Calculated properties

bixbyite In2O3 (Ia-3), Ru on In's site, charge +2, spin 3/2, on the In site with 6 O at a mean 2.18 Å, about S6 symmetry, nucleus: In with 6 O at 2.11 to 2.24 Å, 3.85 Å from the atom with the most spin, mean of 6 alike / DD-PBE0 on HSE06 geometries (remark: the isotropic part lacks core polarization) / isotropic hyperfine coupling constant a_iso for ¹¹⁵In: 3.03 MHz / axial hyperfine parameter b for indium-115 (with A∥ = a + 2b): 0.69 MHz
Cl loss from SnCl2(NH2)⁺ to give SnCl(NH2)⁺ in the gas phase / ωB97M-V//ωB97X-D3(BJ) (remark: not checked against measurements) / ΔE of dissociation at 0 K: 2.97 eV
Ti(CH3CH(CH3)O)2 adsorbed on Si-terminated C49-TiSi2(021) (axes a < c < b) / r2SCAN+rVV10//rev-vdW-DF2 (remark: the same calculation in rev-vdW-DF2 missed its lab check; the surface itself rearranges) / energy of formation from Ti(s), CH4(g), H2O(g) and H2(g): 0.44 eV
monoclinic hafnium(IV) oxide, complex of interstitial N and interstitial N, charge +1, spin 1/2, about C1 symmetry, nucleus: O with 1 N at 1.44 Å and 3 Hf at 2.13 to 2.33 Å, 2.17 Å from the atom with the most spin / r2SCAN on HSE06 geometries (remark: this charge is never the stable one) / nuclear quadrupole coupling constant of ¹⁷O: -12.1 MHz / Voronoi atomic spin population ρ: 0.102 electrons
single W atom on freestanding pristine monolayer 1H-MoTe2, where it lands / r2SCAN+rVV10 / Bader charge on the W atom: 0.29 e / Hirshfeld moment on W: 4.08 μ_B / N↑ − N↓: 6 μ_B / closest W–Te distance: 2.70 Å
Si-doped t-ZrO2 (P42/nmc) at 6.25% of cation sites, with dopants filling successive neighbouring cation planes perpendicular to the polar-phase c axis, stress-free, Zr30Si2O64 cell / r2SCAN+rVV10 / density: 5.950 g/cm^3 / effective polar optical phonon frequency: 234 1/cm
Y-doped rutile TiO2 with 2 Y replacing Ti and 1 O vacancy per 24 formula units, lowest arrangement found, stress-free, space group P1, the ideal rutile cell's axes a ≤ b, single domain at 0 K and fixed strain / LDA (remark: the same calculation in r2SCAN+rVV10 missed its lab check; the rutile cell can't hold a distortion that may lower it; the cell is polar, so this may be a frozen ferroelectric's response; undoped rutile TiO2 comes out much too soft) / large-signal ε_r (E ∥ c, ±1 MV/cm): 209 / ΔP_c at 1 MV/cm (E ∥ c, stiffer sense): 16.53 μC/cm² / volumetric energy density stored at a c-axis bias of 1 MV/cm of the stiffer polarity: 7.39 J/cm³ / field-induced polarisation along c at 1 MV/cm, softer sense: 20.27 μC/cm² / energy storage density at 1 MV/cm in the softer direction along the c axis: 8.10 J/cm³
interstitial O in amorphous InGaZnO4 of low density (5.53 g/cm³), at a site where it rests at charge 0 as a peroxide ion, with O bonded to Ga at 1.86 Å, and O bonded to Zn at 2.12 Å, Zn at 2.14 Å, In at 2.22 Å / HSE06 (remark: a learned potential made the glass; not checked against measurements, and a related check on crystals missed; a single hole may be bound too weakly; one site in one model) / effective correlation energy U_eff: -1.35 eV
α-cristobalite SiO2(101) with 4.9 single silanols per nm², Hf atom (in C12H15HfO; bonded to O and 10 C, and to O of the surface) of the adsorbed product of the step O-Hf(MeCp)2(OMe)* + H2O → O-Hf(MeCp)2(OH)* + MeOH (earlier: Hf(MeCp)2Me(OMe) binds at O-H and loses Me as CH4), coverage 0.61 per nm² / r2SCAN ΔSCF on r2SCAN+rVV10 geometries (remark: its lab check passed, but had no case like this; its calibration, in a metal, may not carry over; the product may have lower forms; less sure for a transition metal in a compound) / Hf 4f7/2 binding energy (referenced to the vacuum level of the adsorbate-free surface, calibrated to one measured line): 21.95 eV
gas-phase dissociative ionization e⁻ + NbO(OMe) → Nb(OMe)⁺ + O + 2 e⁻ / B2GP-PLYP-D3(BJ)//ωB97X-D3(BJ) (remark: not checked against measurements) / minimum energy thermochemically required for the reaction at 0 K: 13.71 eV
rupture of the Si–N bond of Si(OH)3-NHSiH3 (a molecular model of silicon nitride) by a water molecule aided by the H2PO4⁻ anion under aqueous conditions, 3 further explicit waters, etchant at 1 mol/L, associative path / r2SCAN-D4/SMD//B3LYP-D4 (remark: this method missed its lab check; ωB97M-V's Si-N barriers are far below those from measured etch rates) / ΔG‡(25 °C, largest rise from reactants or any earlier minimum): 47.5 kJ mol⁻¹ / log10 k (Eyring, per bond, k in s⁻¹, 25 °C, 1 M etchant): 4.5
gas-phase dissociation La(OMe)⁺ → La⁺ + OCH3 / ωB97M-V//ωB97X-D3(BJ) (remark: not checked against measurements; an atom's spin-orbit lowering may be too small) / ΔE of dissociation at 0 K: 5.13 eV
wurtzite aluminium nitride, complex of interstitial H and Zr substituting for Al, in its lowest form at each charge / DD-r2SCAN (remark: not checked against measurements) / defect relaxation volume for q = 0: 11.5 Å³ / strain derivative of the formation energy in charge state 0 under tensile biaxial strain in the (001) plane: -255 meV/% / strain derivative of the defect formation energy for uniaxial stress along [100] (tensile strain positive), charge state 0, minimum over defect orientations: -104 meV/% / dE_f/dε for uniaxial stress ∥ [100] (ε > 0 in tension, q = 0, max. over orientations): -64 meV/%
gas-phase reaction Nb(NEtMe)5 + NH3 → Nb(NH2)(NEtMe)4 + HNEtMe / ωB97M-V//PBE0-D3(BJ) (remark: not checked against measurements) / ΔH(298 K) of reaction: -0.3 kJ mol⁻¹ / ΔG (298 K, 1 bar): -17 kJ mol⁻¹ / ΔG (500 K, 1 bar): -28 kJ mol⁻¹ / ΔG (700 K, 1 bar): -39 kJ mol⁻¹
S-covered Al(111) at a coverage of 14.5 S atoms/nm², starting from the clean surface, 0.83 nm² cell / rev-vdW-DF2//r2SCAN+rVV10 (remark: a rebuilt layer, which a real surface needn't reach; r2SCAN+rVV10 missed its lab check on level shifts) / electron work function: 4.24 eV / shift in work function (ΔΦ) caused by the surface modification: 0.00 eV
SrTiO3 (perovskite, 8 f.u. cell, 6 Ba in place of Sr), one quasi-random cell, stress-free, space group Cm, pseudocubic axes a ≤ b ≤ c, single domain at 0 K and fixed strain / r2SCAN+rVV10 with PBEsol's Born charges and ε∞ (remark: this method missed its lab check; seems to include a switch that may be irreversible; the cell is polar, so this may be a frozen ferroelectric's response; omits the quantum motion that keeps real SrTiO3 non-polar) / a-axis large-signal dielectric constant κ for a ±1 MV/cm field swing: 270 / field-induced polarization along a at 1 MV/cm (stiffer sense): 5.30 μC/cm² / volumetric energy density on charging to 1 MV cm⁻¹ in the dielectrically stiffer sense along a: 2.49 J/cm³ / induced polarization along the a axis at 1 MV/cm for the softer field polarity: 42.37 μC/cm² / stored energy density at 1 MV/cm along a (softer field polarity): 4.38 J/cm³
bare β-Si3N4 (0001) surface, surface N atom (bonded to 2 Si, and to In of the adsorbate; 0.2 Å below the adsorbate-free surface's top heavy atom) beside intact adsorbed InMe3, coverage 0.67 per nm² / r2SCAN ΔSCF on r2SCAN+rVV10 geometries (remark: its lab check passed, but had no case like this; the surface is metastable, as it has a lower form; partly dissociated, with a bond stretched by over 18%; at best metastable, as a reacted form is lower) / N 1s binding energy (referenced to the vacuum level of the adsorbate-free surface, calibrated to one measured line): 402.80 eV / N 1s core-level shift with respect to the substrate line: 0.16 eV / N 1s BE shift from the substrate line (initial-state part only): 0.50 eV / final-state (screening) contribution to the N 1s binding energy shift from the substrate line: -0.34 eV
the gas-phase reaction SiMe3(nBu) → SiMe3 + nBu / a collision-limit estimate on ωB97M-V//PBE0-D3(BJ) (remark: not checked against measurements) / log10 of the upper-bound first-order rate constant (s⁻¹) in the high-pressure limit at 200 °C: -21.7 / log10 of the upper-bound first-order rate constant (s⁻¹) in the high-pressure limit at 300 °C: -14.4 / log10 of the upper-bound first-order rate constant (s⁻¹) in the high-pressure limit at 400 °C: -9.2
bond-breaking step that turns adsorbed OSiO into adsorbed SiO plus oxygen adatom on Al/Ir-terminated IrAl(110) / RPBE//rev-vdW-DF2 / energy barrier for the surface reaction from the adsorbed initial state: 1.59 eV
clean (110) surface of GaAs, reaction Si (adatom) + Ga (top layer) → Si (top layer) + Ga (adatom) (an adatom's exchange into the top layer), 1.35 nm² cell / RPBE//r2SCAN+rVV10 (remark: not checked against measurements) / energy of reaction: -1.00 eV / ΔE_r to the product at the lowest-energy site found: -0.96 eV
IrCl⁺ + NH2 + 2e⁻ channel in electron ionization of gas-phase IrCl(NH2) / CCSD(T)//ωB97X-D3(BJ) (remark: not checked against measurements; a ground state's spin is unsure; spin-contaminated) / minimum energy thermochemically required for the reaction at 0 K: 12.58 eV
gas-phase reaction Hf(NiPr2)(OMe)3 → Hf(NHiPr)(OMe)3 + propene / transition-state theory on PBE0-D3(BJ) (remark: not checked against measurements) / log10 of the high-pressure-limit unimolecular rate constant k∞ in s⁻¹ at 200 °C: -17.5 / log10 of the high-pressure-limit unimolecular rate constant k∞ in s⁻¹ at 300 °C: -12.1 / log10 of the high-pressure-limit unimolecular rate constant k∞ in s⁻¹ at 400 °C: -8.3
gas-phase silylation Ir(MeCp)(chd) + SiH4 → Ir(SiH3)(chd) + MeCpH, MeCpH: 1-methylcyclopentadiene, chd: 1,3-cyclohexadiene / transition-state theory with Eckart tunneling on PBE0-D3(BJ)//ωB97X-D3(BJ) (remark: not checked against measurements; in ωB97M-V at 300 °C it's limited by the products' separation, so only an upper bound; part of the path wasn't followed, so the barrier may be higher) / base-10 logarithm of the limiting high-pressure rate constant k_∞ in cm³ molecule⁻¹ s⁻¹ at 100 °C: -34.6 / base-10 logarithm of the limiting high-pressure rate constant k_∞ in cm³ molecule⁻¹ s⁻¹ at 200 °C: -28.6 / base-10 logarithm of the limiting high-pressure rate constant k_∞ in cm³ molecule⁻¹ s⁻¹ at 300 °C: -24.7 / base-10 logarithm of the limiting high-pressure rate constant k_∞ in cm³ molecule⁻¹ s⁻¹ at 400 °C: -22.0
aqueous cleavage of the Si-O bond of Si((CH2)3NH2)(OH)2-OSiH3 (a cluster model of a low-k film or a silane's monolayer) by HF2⁻, 3 further explicit waters, etchant at 1 mol/L, associative path / r2SCAN-D4/SMD//B3LYP-D4 (remark: this method missed its lab check) / ΔG‡(25 °C, largest rise from reactants or any earlier minimum): 53.2 kJ mol⁻¹ / log10 k (Eyring, per bond, k in s⁻¹, 25 °C, 1 M etchant): 3.5